Calculated properties

formula, space group, theory, remark, bulk modulus [GPa]
TiNbGe2Si2, F222, PET-MAD-S 1.6 (machine-learned potential), -, 139
NiAgLiTe2, C2/m, PET-OMat-S (machine-learned potential), -, 40
HfSiC2, R3m, PET-OMat-S (machine-learned potential), -, 159
NaCl-type ScAs, -, DFT (PBEsol), -, 93
SnMg2GeO6, R3, MACE-MPA-0 (machine-learned potential), -, 157
CaCl2, Fm-3m, DFT (PBEsol), -, 44
RhCo, P-6m2, DFT (PBEsol), -, 244
Ta2CSi, Pmc21, PET-OMAD-S (machine-learned potential), doubtful: it relaxed to a cell whose proportions differ from the given one's by over 8%, 169